DFT results

Compound; Symmetry; Method; Calculated electronic band gap [eV]
pyrite-type magnesium ditelluride; No. 205; hybrid DFT (HSE06); 1.9